Calculated properties

* methylated a-SiO₂ (SiOCH model) with 2.8 Si-CH₃ and 1.4 OH per nm², reaction O-H* + Ru(cymene)(chd) → O-Ru(cymene)(chd·H)* (Ru(cymene)(chd) = (1,3-cyclohexadiene)(p-cymene)ruthenium) at a full inhibitor layer of acetic acid (bound by AcOH + OH* → C2H3O2* + H2O; 0.7 per nm²), 1.45 nm² cell, gas at 10 Pa: transition-state theory on ωB97M-V//r2SCAN+rVV10 (remark: not checked against measurements; from a constrained structure, not a true saddle; one patch of a glass that a learned potential made; the slab may have a lower form; with estimated vibrations) Arrhenius activation energy for reaction from the adsorbed state (250 °C) 2.08 eV, log10 of the rate constant from the adsorbed state in s⁻¹ at 250 °C -8.2, common logarithm of the rate coefficient for the reverse process (per second) at 250 °C -2.0, log10 of the forward turnover frequency in s⁻¹ at 250 °C, neglecting the reverse reaction -15.6